We ran a dielectric-dependent hybrid + spin-orbit coupling on the interface of K₀.₅Ag₀.₅Nb₀.₅Sb₀.₅O₃ with KTaO₃, coherently strained to (001)-oriented GdScO₃ and found that its band offset VBM(K₀.₅Ag₀.₅Nb₀.₅Sb₀.₅O₃) − VBM(KTaO₃) is 0.135 eV, its computed bandgap of K₀.₅Ag₀.₅Nb₀.₅Sb₀.₅O₃ is 4.27 eV and its computed bandgap of KTaO₃ is 3.80 eV.
We ran HSE06 + spin-orbit coupling on the interface of CdZnO (Cd content 12.5%) with MgZnO (Mg content 12.5%), coherently strained to (0001)-oriented ZnO (remark: this method failed a lab check: barrier for holes) and found that its band offset VBM(Cd₀.₁₂₅Zn₀.₈₇₅O) − VBM(Mg₀.₁₂₅Zn₀.₈₇₅O) is 0.144 eV.
We ran HSE06 + spin-orbit coupling on the interface of In₀.₀₆₂₅Al₀.₁₈₇₅Ga₀.₇₅N with GaN, coherently strained to (0001)-oriented GaN (remark: this method failed a lab check: barrier for holes) and found that its band offset VBM(In₀.₀₆₂₅Al₀.₁₈₇₅Ga₀.₇₅N) − VBM(GaN) is -0.0514 eV.
We ran a dielectric-dependent hybrid + spin-orbit coupling on the interface of KTaO₃ with K₀.₅Na₀.₅Ta₀.₂₅Sb₀.₇₅O₃, coherently strained to (001)-oriented NdScO₃ and found that its band offset VBM(KTaO₃) − VBM(K₀.₅Na₀.₅Ta₀.₂₅Sb₀.₇₅O₃) is 0.256 eV, its computed bandgap of KTaO₃ is 3.72 eV and its computed bandgap of K₀.₅Na₀.₅Ta₀.₂₅Sb₀.₇₅O₃ is 3.15 eV.
When the interface of SiGe (Ge content 90.625%) with Zn₀.₃₇₅Cd₀.₂₅Mg₀.₃₇₅S, coherently strained to (110)-oriented Ge is calculated with HSE06 + spin-orbit coupling, the band offset VBM(Si₀.₀₉₃₇₅Ge₀.₉₀₆₂₅) − VBM(Zn₀.₃₇₅Cd₀.₂₅Mg₀.₃₇₅S) is 2.49 eV, the computed bandgap of Si₀.₀₉₃₇₅Ge₀.₉₀₆₂₅ is 0.749 eV and the computed bandgap of Zn₀.₃₇₅Cd₀.₂₅Mg₀.₃₇₅S is 3.19 eV.
We ran a dielectric-dependent hybrid + spin-orbit coupling on the interface of β-Al₀.₅In₀.₅GaO₃ with β-Al₀.₅In₀.₂₅Ga₁.₂₅O₃, coherently strained to (001)-oriented β-In₀.₂₅Ga₁.₇₅O₃ (remark: this method failed a lab check: barrier for holes) and found that its band offset VBM(β-Al₀.₅In₀.₅GaO₃) − VBM(β-Al₀.₅In₀.₂₅Ga₁.₂₅O₃) is 0.0844 eV.
We ran a dielectric-dependent hybrid + spin-orbit coupling on the interface of Sr₀.₅Pb₀.₅Zr₀.₂₅Ti₀.₇₅O₃ with KNbO₃, coherently strained to (001)-oriented SrTiO₃ and found that its band offset VBM(Sr₀.₅Pb₀.₅Zr₀.₂₅Ti₀.₇₅O₃) − VBM(KNbO₃) is 0.980 eV, its computed bandgap of Sr₀.₅Pb₀.₅Zr₀.₂₅Ti₀.₇₅O₃ is 2.58 eV and its computed bandgap of KNbO₃ is 2.98 eV.
When the interface of Ge with Al₀.₀₆₂₅Ga₀.₉₃₇₅As₀.₅P₀.₅, coherently strained to (110)-oriented GaAs is calculated with HSE06 + spin-orbit coupling, the band offset VBM(Ge) − VBM(Al₀.₀₆₂₅Ga₀.₉₃₇₅As₀.₅P₀.₅) is 0.784 eV, the computed bandgap of Ge is 0.711 eV and the computed bandgap of Al₀.₀₆₂₅Ga₀.₉₃₇₅As₀.₅P₀.₅ is 1.69 eV.